First-principles data

GaAl$_{3}$P$_{4}$ (P$\bar{4}$3m, #215) / HSE06@PBE / calculated VBM–CBM gap 2.31 eV